Computed values

harmonic transition-state theory on r2SCAN+rVV10//rev-vdW-DF2 predicts that the reaction Ru(EtCp)(dmpd)* + O* → Ru(CH3C(CH)CHC(CH2)CH3)(EtCp)* + OH* on Ru(0001) precovered with 7.5 O per nm² (1.59 nm² cell, dmpd: 2,4-dimethylpentadienyl) (remark: the same calculation in rev-vdW-DF2 missed its lab check on clean surfaces' barriers; may be too fast, as any rise to the separated fragments isn't counted) has a log10(kf/s⁻¹) at 200 °C, per site at unit coverages of 6.6, a log10(kf/s⁻¹) at 300 °C, per site at unit coverages of 7.8 and a log10(kf/s⁻¹) at 400 °C, per site at unit coverages of 8.7.
rev-vdW-DF2 predicts that the bond-breaking step SiH4* → SiH3* + H* on fluorine-precovered molybdenum (110), 10.7 F nm⁻² (slab cell with a surface area of 1.12 nm²) (remark: this method missed its lab check on clean surfaces' barriers; the layer has a lower arrangement that the search missed; the layer rearranges into a higher form than its reference, and a lower one may exist; the top lies below the separated reactants or products) has a transition-state energy referenced to the vapor-phase reactant of -1.37 eV.
r2SCAN-D4//ωB97X-D3(BJ) gives gaseous Fe(CO)3(CNMe) (name: tricarbonyl(methyl isocyanide)iron) (remark: not checked against measurements; a ground state's spin is unsure) a vertical ionisation energy (VIE) of 7.48 eV, an IE_ad of 6.80 eV, a vertical electron affinity of 1.16 eV and an adiabatic EA of 2.08 eV.
optB88-vdW//r2SCAN+rVV10 gives the reaction [C2H6N]* + Mo(PhEt)2 → [C2H6N]Mo(PhEt)* + PhEt (Mo(PhEt)2 = bis(ethylbenzene)molybdenum) at a full inhibitor layer of bis(dimethylamino)dimethylsilane (bound by SiMe2(NMe2)2 → SiC4H12N* + C2H6N*; 1.1 per nm²) on pristine TiN(100) (in-plane cell area 1.78 nm²) (remark: not checked against measurements; from a constrained structure, not a true saddle; the true top may be higher) a reaction barrier from the adsorbed state of 2.21 eV.
RPBE on r2SCAN geometries predicts that one impact of a neutral 25 eV Ar atom on monolayer of MoS2 (incident along the normal, on a line that passes 0.98 Å from S at the top and 1.12 Å from Mo 1.6 Å below the top, slab at 0 K, at the moment of the greatest force on the projectile) (remark: not checked against measurements; one trajectory, not a mean) has a potential energy relative to the slab at rest and the projectile at infinity of 11.36 eV.
r2SCAN+rVV10//rev-vdW-DF2 gives CHCHCCHC(ads) → CCHCCHC(ads) + H(ads) on the Rh(111) surface (remark: the same calculation in rev-vdW-DF2 missed its lab check; the slab's lower magnetic state isn't used) an activation barrier relative to the adsorbed reactant of 0.78 eV.
r2SCAN on r2SCAN+rVV10 geometries predicts that a free-standing (100) film of 3 cation layers cut from monoclinic (P21/c) HfO2 (bare) (remark: not checked against measurements; it may have no barrier to the lower form; only metastable) has a surface energy σ (mean of both faces) of 2.3 J m⁻², a total energy relative to the bulk m-phase (P21/c) of 1310.1 meV per cation and an absolute difference in E_vac between the top and bottom surfaces of 1.14 eV.
scalar-relativistic r2SCAN predicts that a neutral Na atom interacting with a neutral Te atom in vacuum (classical trajectories on the repulsive branch of the lowest potential curve found, Te impinging on stationary Na, laboratory impact energy) (remark: not checked against measurements; the basis may hold a barely bound electron too tightly) has a nuclear stopping cross section at 19651 eV of 2620 eV Å².
r2SCAN+rVV10 gives wurtzite Al0.67Sc0.33N with B on 8.33% of the cation sites ((0001) film at -3% biaxial strain, one quasi-random Al28Sc16B4N48 cell, single domain) (remark: not checked against measurements) an elastic tensor component C11 of 318 GPa, an elastic tensor component C12 of 171 GPa, an elastic tensor component C13 of 128 GPa, an elastic tensor component C33 of 252 GPa and an elastic tensor component C44 of 73 GPa.
r2SCAN ΔSCF on r2SCAN+rVV10 geometries predicts that an N atom (bonded to 2 C and Sn; N-C 1.45 Å, N-Sn 2.04 Å) of intact adsorbed Sn(NMe2)4 on bare Si(100), with buckled dimers (p(2×2)) (coverage 0.85 per nm²) (remark: its lab check passed, but had no case like this; at best metastable, as a reacted form is lower) has a BE(N 1s) relative to E_vac of the surface prior to adsorption (single-line experimental calibration) of 403.18 eV.
DFT (LDA) predicts that Y,Ta-codoped polar orthorhombic Hf0.5Zr0.5O2 (Pca2₁) with 12.5% Y and 12.5% Ta on the cation sites (stress-free, single Hf12Zr12Y4Ta4O64 special quasirandom structure, lowest-barrier path found without constraints for polarization reversal in 32 formula units) (remark: not checked against measurements) has a polarization reversal barrier of 30.6 meV per formula unit.
ωB97M-V//r2SCAN+rVV10 with a CCSD(T) cluster correction predicts that the reaction BH2* + H* → BH* + H2(g) (elimination from an adsorbed fragment; the group's H leaves with the other site's H) at the two atoms of one dimer (Ge-BH2 and Ge-H) on otherwise H-terminated Si(001)-(2×1) (in-plane supercell area 2.36 nm²) (remark: not checked against measurements; other bonds change too; the surface rearranged as it relaxed) has an energy required to desorb the gaseous product of 0.03 eV.
rev-vdW-DF2 on r2SCAN+rVV10 geometries gives one Cl2 molecule in fluorine-doped silicate glass (SiOF) with 7 at% F (Si36F8O68 supercell) (min.-energy site, 1 cell, d(center–nearest atom) = 2.72 Å in pristine glass, min. contact d(Cl···O) = 2.97 Å) (remark: not checked against measurements; the glass is a bond-switching model) a solution energy (relative to the free gas, negative if bound) of -0.44 eV.
B2GP-PLYP-D3(BJ)//ωB97X-D3(BJ) gives electron-impact ion-pair formation from gas-phase GeF3I giving I⁺ and GeF3⁻ (remark: not checked against measurements) a minimum energy thermochemically required for the reaction at 0 K of 9.30 eV.
r2SCAN with semicore states gives an O atom (bonded to 2 In and 1 Zn at 1.91 to 2.09 Å) in amorphous mixed oxide of indium, gallium and zinc in the atomic proportions 1:2:1 (defect-free quenched configuration #4) (remark: such values missed their lab check; a learned potential made the glass) a ¹⁷O quadrupole coupling C_Q (eQV_zz/h) of 5.80 MHz.
rev-vdW-DF2 predicts that SiMe3(OEt) adsorbed on bare β-Mo2N(001) (intact molecule, surface coverage 0.69 nm^-2) (remark: the surface is metastable, as it has a lower form) has a length of the shortest adsorbate-to-surface O-Mo bond of 2.35 Å.
HSE06 on r2SCAN+rVV10 geometries predicts that Hf0.5Zr0.5O2 with the monoclinic P21/c structure, Bi acceptors on 18.8% of the cation sublattice, O-site vacancies (4.69%) providing charge compensation (fully relaxed Hf13Zr13Bi6O61 supercell, one special quasi-random structure) (remark: not checked against measurements) has a total energy relative to the ferroelectric orthorhombic phase (Pca21) of -8.6 meV per formula unit.
ωB97M-V//ωB97X-D3(BJ) (ωB97X-V for some structures) predicts that the gas-phase reaction Ru(tmm)(CO)2 + C6H5OH → RuH(OC6H5)(tmm)(CO)2 (second reactant: a molecular model of a phenolic hydroxyl; surface modeled: an oxidised carbon mask, or a resist; tmm: trimethylenemethane) (remark: not checked against measurements; a species has a lower, rearranged form; a species is a high-lying triplet, not what would really form) has a 298 K reaction enthalpy of 157.6 kJ mol⁻¹, a reaction Gibbs energy ΔrG at 100 °C and 1 bar of 211.9 kJ mol⁻¹, a reaction Gibbs energy ΔrG at 200 °C and 1 bar of 227.5 kJ mol⁻¹, a reaction Gibbs energy ΔrG at 300 °C and 1 bar of 243.0 kJ mol⁻¹ and a reaction Gibbs energy ΔrG at 400 °C and 1 bar of 258.3 kJ mol⁻¹.
DFT (LDA) gives LaAlO3 in its perovskite form (single-domain (111) film, -2% epitaxial strain, C2/m phase, pseudocubic setting a ≤ b ≤ c, T = 0 K, fixed strain) (remark: not checked against measurements) a lowest principal value of the static dielectric constant κ of 21.1, an intermediate principal static dielectric constant of 22.5 and a largest eigenvalue of the static dielectric tensor of 24.2.
r2SCAN + dilute-defect thermodynamics predicts that the V_Si defect in zirconium monosilicide (ZrSi) [Cmcm] (remark: not checked against measurements) has a low-T effective defect formation energy, E_f^eff, for the on-stoichiometry crystal of 2.27 eV.
PBE0-D3(BJ) on r2SCAN+rVV10 geometries predicts that one CO2 molecule in organosilicate glass (SiCOH) with 25% of its bridges as Si-CH2-Si (Si32C16O48H32 model) (min.-energy site, 1 cell, d(center–nearest atom) = 2.94 Å in pristine glass, min. contact d(O···H) = 2.75 Å) (remark: not checked against measurements; the glass is a bond-switching model) has a solution energy (relative to the free gas, negative if bound) of -0.45 eV.
r2SCAN-D4/SMD//B3LYP-D4 predicts that the process HF + Si(OH)2(NHSiH3)(CH2SiH3) → SiH3(NH2) + SiF(OH)2(CH2SiH3) in the aqueous phase (solutes in molecular (undissociated) form, 1 M in pure water, implicit solvation only) (remark: checked against only a few measurements; the continuum hydrates HF too weakly) has a Gibbs free energy of reaction at 25 °C of -81.1 kJ mol⁻¹.
DFT-r2SCAN gives N_O in amorphous In-Zn oxide (In:Zn = 1:5) (charge -1, as a nitride ion, with N bonded to Zn at 1.90 Å, Zn at 1.95 Å, Zn at 1.96 Å, Zn at 1.96 Å) (remark: a learned potential made the glass; in a larger cell the conduction band may take its electrons) a highest harmonic wavenumber of the defect with the host atoms frozen of 645 cm-1 and a QTAIM charge of that N atom of -1.50 e.
ωB97M-V//ωB97X-D3(BJ) gives gaseous WCl4(OH2) (name: aquatetrachlorotungsten) (remark: not checked against measurements) an IE_ad of 7.83 eV.